According to DFT (PBEsol), TiWO₅ [#31] (+1% biaxial strain parallel to (001)) has an a of 3.829 Å, a cell length b of 3.890 Å, a unit cell dimension c of 12.46 Å, a crystal density of 5.577 g/cm3, a mean distance to the closest neighbouring atom of 1.811 Å and a minimum distance from O to its nearest neighbors of 1.697 Å.

According to MACE-MPA-0 (machine-learned potential), Mn₂Ni₃Zn [#123] has an enthalpy of formation of -0.13 eV per atom.